DFT results

crystal & symmetry & functional & static dielectric constant κ & experiment \\
\hline
Sc$_{3}$Ga$_{2}$N$_{5}$ & C2/m & DFT-PBEsol & 117.3 & - \\
Sn$_{3}$ZnO$_{4}$ & Amm2 & PBE+D3(BJ) & 16.1 & - \\
AlAs & - & DFT-PBEsol & 11.6 & static permittivity = 10.06 (zincblende) \\
Sc$_{3}$In$_{2}$GaN$_{6}$ & R3 & DFT-PBE & 13.6 & - \\